DFT results

Calculations on Rh3In [I4/mmm] with rev-vdW-DF2 yield a D(E) averaged from about 0.2 eV below to about 0.2 eV above E_F of 1.054 states/eV per atom and an average electron speed at the Fermi level of 1.894 10⁵ m/s.

Calculations on monoclinic MnCO₃ [P2/c] with HSE06 (remark: not the ground state) yield a theoretical largest energy gap near the Fermi level of 4.909 eV, a theoretical HOMO-LUMO gap of 4.909 eV and a highest spin moment of any atom of 4.477 Bohr magnetons. Measurements on MnCO3 (calcite, R-3c) find an ordered moment of 5 μB (for Mn).

With PBEsol, we obtain for a (10-10) film of Ca2MgRh3 (about 10 Å thick (on the ordered crystal's own axes), with Sr for the outermost Ca) a workfunction of 2.6 eV.

With PBEsol, we obtain for the (100) facet of orthorhombic SnInCu₂ [Pmmn] (4.1 Å film) (remark: doubtful) a D(E) averaged from about 0.2 eV below to about 0.2 eV above E_F of 0.584 states/eV per atom.

Calculations on a (0001) film of Fe₂Ru₂V₃ (about 12 Å thick (on the ordered crystal's own axes), with Ni for the outermost Fe) with PBEsol yield a D(E) averaged from about 0.2 eV below to about 0.2 eV above E_F of 0.872 states/eV per atom, a spin polarization near the Fermi level of 13.10 % and a highest spin moment of any atom of 1.242 Bohr magnetons.

With r²SCAN, we obtain for the (110) facet of tetragonal NiRhMg₄ [P4/mmm] (8.8 Å film) an average nearest-neighbour interatomic distance of 2.581 Å, an extent of the slab's atomic coordinates along the surface normal of 6.762 Å and a smallest interatomic separation of 2.467 Å.

Calculations on a neutral Te vacancy (site 2 of 2) in Ge3SSeTe [P1] (36-atom cell) with LDA yield a theoretical HOMO-LUMO gap of 0.157 eV.

Calculations on orthorhombic TiSiC₂ [Pmc2₁] with SCAN yield a theoretical electronic band gap of 0.8 eV.

With WC, we obtain for PdNi2S4 [I41/amd] a D(E) averaged from about 0.4 eV below to about 0.4 eV above E_F of 0.552 states/eV per atom.

With PBEsol, we obtain for tetragonal Ni₂PtCo [I4̄m2] a lowest zone-center optical phonon frequency (negative if imaginary) of 156.8 cm-1.

Calculations on Cs4Cu3AgO4 [Fmm2] with PBEsol yield an incompressibility of 26 GPa.

With mBEEF, we obtain for monoclinic W₂BiAgO₈ [C2/m] a theoretical largest energy gap near the Fermi level of 2.813 eV and a theoretical HOMO-LUMO gap of 2.813 eV.